When the reaction Ru(CH3NC(CH3)NCH2)(Me-amd)(CO)2* → Ru(Me-amd)(CO)2* + CH3NC(CH3)NCH2* on Ru/Si-terminated CsCl-type RuSi(110) (Me-amd: N,N'-dimethylacetamidinate) is calculated with rev-vdW-DF2, the length of the breaking Ru-N bond in the transition state is 2.78 Å, the magnitude of the imaginary frequency at the transition state in the rigid-slab approximation is 128 cm^-1, the net charge on the adsorbate at the saddle point (Bader partitioning) is -1.04 e and the ZPE correction to the forward barrier is -0.04 eV. We ran rev-vdW-DF2 on the reaction Ru(Me-amd)2* + O* → Ru(Me-amd)* + CH3NC(CH3)(O)NCH3* on Ru(10-15) (Me-amd: N,N'-dimethylacetamidinate) (remark: the saddle is only one stage's, and another may be higher; the barrier may be too low, as DFT didn't follow the whole path; the barrier may be far too high, as the path may not begin at the reactant's lowest pose; DFT didn't follow the whole path) and found that its length of the breaking Ru-N bond in the transition state is 2.69 Å, its C···O distance in the TS geometry (bond making) is 1.48 Å, its magnitude of the imaginary frequency at the transition state in the rigid-slab approximation is 193 cm^-1, its net charge on the adsorbate at the saddle point (Bader partitioning) is -1.32 e and its ZPE correction to the forward barrier is -0.02 eV.